Simulation summary

At the DFT (PBEsol) level, BeHg3Te5Zn (Pm) (-2% equibiaxial strain in (001)) shows an energy relative to the unstrained cell of 6.164 meV/atom and a mean in-plane stress, positive in tension of -1.594 GPa.
At the PET-MAD-S 1.6 (machine-learned potential) level, MoWO6 (P4mm) (-3% biaxial strain in the (001) plane, other dimensions held) shows an energy relative to the unstrained cell of 35.26 meV/atom and a mean in-plane stress, positive in tension of -14.10 GPa.
At the PET-OMat-S (machine-learned potential) level, InBP2 (P3m1) (+1.5% biaxial strain in the (0001) plane) shows an energy relative to the unstrained cell of 2.769 meV/atom and a mean in-plane stress, positive in tension of 1.639 GPa.
According to DFT (PBEsol), zinc selenogallate (ZnGa2Se4) (Fd-3m) (ε_[110] = -3%, uniaxial) has an energy relative to the unstrained cell of 4.954 meV/atom and a uniaxial stress, positive in tension of -2.469 GPa.
At the r2SCAN meta-GGA level, cubic strontium titanium trioxide (Pm-3m) (+2.4% equibiaxial strain in (111)) shows an energy relative to the unstrained cell of 16.17 meV/atom and a mean in-plane stress, positive in tension of 8.763 GPa.
At the PET-MAD-S 1.6 (machine-learned potential) level, Ta5Pd2 (I4/mmm) (+1.2% uniaxial strain along [100]) shows an energy relative to the unstrained cell of 0.338 meV/atom and a uniaxial stress, positive in tension of 0.520 GPa.
At the SevenNet-l3i5 (machine-learned potential) level, Au2Cu3Pd3 (Cmmm) (+1% equibiaxial strain in (001)) shows an energy relative to the unstrained cell of 1.104 meV/atom and a mean in-plane stress, positive in tension of 1.155 GPa.
At the DFT-LDA level, CsSbTe2 (R3m) (+2.4% shear strain between [0001] and [11-20]) shows an energy relative to the unstrained cell of 1.429 meV/atom and a shear stress of 0.507 GPa.
At the bond-order (force field) level, ordered CdSe0.2Te0.8 (I-4) ([110]–[001] shear strain: +4.5%) shows an energy relative to the unstrained cell of 4.373 meV/atom and a shear stress of 0.958 GPa.
At the BLYP level, BiCsHIn (P3m1) (-1% equibiaxial strain in (0001)) shows an energy relative to the unstrained cell of 1.032 meV/atom and a mean in-plane stress, positive in tension of -0.432 GPa.
At the r2SCAN meta-GGA level, FeSi-type ruthenium monosilicide (P213) (ε_[110] = +1.6%, uniaxial) shows an energy relative to the unstrained cell of 3.071 meV/atom and a uniaxial stress, positive in tension of 4.700 GPa.
At the HSE06 hybrid DFT level, ordered Ta0.5Nb0.5As (Imm2) (-1.2% equibiaxial strain in (001)) shows an energy relative to the unstrained cell of 5.847 meV/atom and a mean in-plane stress, positive in tension of -4.536 GPa.
According to DFT (PBEsol), Ag3SSe3Ta (R3m) (-2% equibiaxial strain in (11-20)) has an energy relative to the unstrained cell of 3.370 meV/atom and a mean in-plane stress, positive in tension of -0.952 GPa.
At the PET-OMAD-S (machine-learned potential) level, CrB-type scandium monosilicide (Cmcm) (+1% equibiaxial strain in (100)) shows an energy relative to the unstrained cell of 2.052 meV/atom and a mean in-plane stress, positive in tension of 1.980 GPa.
At the GFN1-xTB (tight binding) level, Ga2Al2NP3 (Cm) (+2% biaxial strain in the (100) plane, other dimensions held) shows an energy relative to the unstrained cell of 8.378 meV/atom and a mean in-plane stress, positive in tension of 3.289 GPa.
At the SOGGA level, Ag5S4Sb (C2/m) (ε_[100] = -1%, uniaxial) shows an energy relative to the unstrained cell of 0.452 meV/atom and a uniaxial stress, positive in tension of -0.748 GPa.